{"formula": "reaction Mo((CH3)3CN)2(N(CH3)2)(NH)* + H* → Mo((CH3)3CN)2(NH)* + HN(CH3)2* on Mo/N-terminated β-Mo2N(001)", "xc": "rev-vdW-DF2", "remark": "the program warned about an electronic state; the saddle is only one stage's, and another may be higher; DFT didn't follow the whole path", "length of the breaking Mo-N bond in the transition state [angstrom]": 2.44, "nitrogen-hydrogen distance in the activated complex (bond being formed) [angstrom]": 1.33, "magnitude of the imaginary vibrational wavenumber at the saddle point, slab kept rigid [cm^-1]": 1084, "q_Bader(ads) at the TS [e]": -1.49, "ΔE_ZPE‡ for the forward reaction [eV]": 0.05}